DFT results

Task: estimate the r²SCAN, from the Fermi surface result for orthorhombic VRhGe [#62].
Answer: average plasma frequency 2.07 eV

Task: estimate the r²SCAN, of the electrons alone, at long wavelengths result for monoclinic lead tetrafluorostannate [#13].
Answer: birefringence Δn 0.055 and RI 1.888

Q: What does r²SCAN+rVV10 give for rhombohedral Lu<sub>2</sub>Te [#166]?
A: The spectral width of the hyperbolic region is 0.00 eV, the metric chroma (C*) is 9, the CIELAB L* is 69, the colour coordinate a* is 5, the color coordinate b* is 8 and the minimum principal-axis plasma energy ħω_p,min is 3.08 eV.

Q: What does r2SCAN meta-GGA give for orthorhombic SrNi<sub>2</sub>P<sub>4</sub> [#70]?
A: The total magnetic moment per atom is 0.0 μB/atom.

Q: What does r2SCAN meta-GGA give for ScVC2 [P-6m2]?
A: The theoretical density is 4.67 g/cc, the cohesive energy (E<sub>coh</sub>) is 6.61 eV per atom and the density of states at the Fermi level is 0.374 per eV per atom.

Q: What does r2SCAN meta-GGA give for trigonal AgPbSeI [#156]?
A: The volume per atom is 34 A^3/atom.

Q: What does r²SCAN+rVV10 give for triclinic Cs<sub>6</sub>Tl<sub>4</sub>Ca<sub>5</sub>Cl<sub>20</sub> [#1]?
A: The total magnetic moment per atom is 0.0 μB/atom.

Q: What does r2SCAN meta-GGA give for Na2ThP2 [P-3m1]?
A: The total magnetic moment per atom is 0.0 μB/atom.

Task: estimate the r²SCAN+rVV10 result for orthorhombic NaLiY<sub>2</sub>F<sub>8</sub> [#63].
Answer: ΔH<sub>f</sub> -4.1 eV per atom

Q: What does HSE06 hybrid DFT give for orthorhombic potassium thioantimonate [#36]?
A: The calculated direct gap E<sub>g</sub>^dir is 3.40 eV.

Q: What does r2SCAN meta-GGA give for monoclinic Zr<sub>3</sub>MoC<sub>4</sub> [#12]?
A: The theoretical density is 7.08 g/cc, the cohesive energy (E<sub>coh</sub>) is 7.37 eV per atom and the density of states at the Fermi level is 0.35 per eV per atom.

Task: estimate the r2SCAN meta-GGA result for trigonal MgSnSb<sub>2</sub>Br<sub>4</sub> [#156].
Answer: r2SCAN electronic dielectric constant 6.49